[HSE06] GeSe2O6 [#14], (001) surface plane, outermost layer O, subsurface Se, from the bulk band edges: ionization potential = 9.2 eV
[r²SCAN+rVV10] C12H10N2O4SZn [#15], (001) surface plane, outermost layer H, subsurface C, from the bulk band edges: ionization potential = 6.0 eV
[HSE06] barium zirconium nitride (Ba4ZrN4) [#2], (-113) surface plane, outermost layer N (out of Ba2ZrN2), subsurface Ba (out of BaN), N (out of BaN), Ba2ZrN (out of Ba2ZrN2) and BaN, from the bulk band edges: ionization potential = 2.7 eV
[r²SCAN+rVV10] SmRb3P2S8 [#4], (10-1) surface plane, outermost layer Rb, subsurface S, from the bulk band edges (remark: 4f levels left out): ionization potential = 4.4 eV
[r²SCAN] BaSi7P10 [P1], (01-1) surface, ending in P over Si and P, from the bulk band edges: ionization potential = 4.9 eV
[r²SCAN+rVV10] ordered CuIn0.5Ga0.5TeSe [#5], (20-1) surface plane, outermost layer Te, subsurface CuGa, from the bulk band edges: ionization potential = 4.9 eV
[r²SCAN+rVV10] C24H22Na2O12P4 [#2], (001) surface plane, outermost layer Na, subsurface O, from the bulk band edges: ionization potential = 5.1 eV
[HSE06] cesium indium bromide (Cs3In2Br9) [#194], (10-10) surface plane, outermost layer half a layer of Cs, subsurface Br, from the bulk band edges: ionization potential = 6.8 eV
[HSE06] NaCs2C6N9 [#176], (21-30) surface plane, outermost layer 0.5 N (out of 2 N), subsurface C, N (out of CN2), 0.5 N (out of NaN), C, N (out of CN2), Cs, half a layer of N and C, from the bulk band edges: ionization potential = 7.0 eV
[HSE06] cesium copper tin fluoride (Cs2Cu3SnF12) [#166], (0001) surface plane, outermost layer 3 F, subsurface 3 Cu, from the bulk band edges: ionization potential = 8.2 eV
[HSE06] nickel cobalt chromium sulfide (NiCoCr4S8) [#216], (100) surface plane, outermost layer Cr2S4, subsurface Co, Cr2S4 and Ni, from the bulk band edges: ionization potential = 6.8 eV
[r²SCAN+rVV10] ordered ZnSnAs1.5P0.5 [#5], (110) surface plane, outermost layer half a layer of As, subsurface Zn, from the bulk band edges: ionization potential = 4.8 eV